Simulation summary

compound	space group	system	theory	cell volume per atom [Å^3/atom]
TeCl3	Cm, no. 8	at 6 GPa	rVV10	24.0
GeSi7	Cm, no. 8	-2.4% biaxial strain in the (001) plane	HSE	19.7
OsPdAs (osmium palladium arsenide)	F-43m, no. 216	-	r²SCAN-L	16.3
MgHg5Se4Te2	P3m1, no. 156	-	PBEsol+U	30.5